DFT results

When trigonal LaMg2Bi2 in P-3m1 is calculated with r²SCAN+rVV10, the volume is 30 Å3/atom.
When orthorhombic Hf2Si3 in Pmmn is calculated with r²SCAN+rVV10, the calculated density is 8.95 g/cm^3, the E_compound − E_competing phases is 5 meV atom⁻¹, the E_coh per atom is 6.27 eV atom⁻¹ and the D(EF) is 0.31 per eV per atom.